First-principles data

crystal & space group & system & functional & result & experimental value \\
\hline
Sc₂OsPt & #225 & - & r2SCAN+rVV10 & mean atomic volume 16.7 Å³/atom & - \\
ScCoSi & #62 & (201) face & r2SCAN+rVV10 & work function 3.92 eV & - \\
ZnBeTe₂ & #115 & - & TASK & theoretical difference between the minimum direct gap and the fundamental gap with the TASK functional 0.59 eV & - \\
stannite-type Cu₂HgGeTe₄ & - & - & HSEsol & theoretical Eg (direct) 0.44 eV; density 6.81 g/cm^3; formation energy ΔEcp relative to the most competing phases -14 meV/atom & density = 6.743 g/cm³ (tetragonal, calculated from X-ray cell) \\
Zn₃MnSe₄ & #215 & - & r2SCAN+rVV10 & enthalpy of formation -0.83 eV/atom & - \\
Ga₂Se₅ & #12 & - & r2SCAN+rVV10 & theoretical Eg (direct) 1.75 eV & - \\
rhombohedral aluminium carbide & - & - & HSEsol & net magnetization 0.00 μB/atom & - \\
Pu₂ZnGa₃ & #194 & - & r²SCAN & mean atomic volume 19.3 Å³/atom & - \\
cubic potassium chlorate(VII) & #216 & - & r²SCAN & enthalpy of formation -0.66 eV/atom & KClO4 (Pnma): formation enthalpy = -432.8 kJ/mol (298.15 K) \\
CuZn2InSe4 & I-42m & - & r²SCAN & r2SCAN-BTE κl ∥ a at 300 K 8.27 W/(m·K); phonon thermal conductivity along b at 300 K from r²SCAN Boltzmann transport calculations 8.27 W/(m·K); κph ∥ c (300 K, BTE, r2SCAN) 8.28 W/(m·K); Λ50 at 300 K (phonon BTE, r2SCAN) 122.4 nm; mean κ_lat at 300 K with no phonon–isotope scattering (r2SCAN phonon BTE) 8.39 W/(m·K); Γ_4ph/Γ_total of heat-carrying phonons at 300 K (r2SCAN, BTE) 14.0 % & - \\
La2Zn3Ge6 & Cmcm & - & r²SCAN & density 6.75 g/cm^3; formation energy ΔEcp relative to the most competing phases -17 meV/atom; E_coh 3.71 eV/atom; D(EF) 0.23 per eV per atom & - \\
triclinic ruthenium tetraphosphide & - & - & Boltzmann equation in the hybrid HSE06 & coherence (tunnelling) conductivity normalised to total κL at 300 K (HSE06 + BTE) 0.36 %; lattice thermal conductivity anisotropy ratio κ_max/κ_min at 300 K (BTE, HSE06) 1.11; κL along the lowest-κ direction at 300 K (HSE06, BTE) 33.93 W/(m·K); mean fractional phonon linewidth ⟨Γ/ω⟩ at T = 300 K from HSE06 0.2 %; average lattice thermal conductivity at 300 K (HSE06) 36.3 W/(m·K) & - \\